Compound & Symmetry & Case & Theory & Calculated band gap [eV] \\
\hline
rhombohedral Ca₂Cu₃Ga & No. 166 & - & DFT (PBEsol) & 0.0 \\
tetragonal Zn₄S₂TeSe & No. 82 & 1/1 SL & HSE06 hybrid DFT & 2.5 \\
Sc3Ru2Fe & P4/mmm & - & AM05 & 0.0 \\
cubic Ti₆NiPt & No. 200 & 1/1 SL & WC & 0.0 \\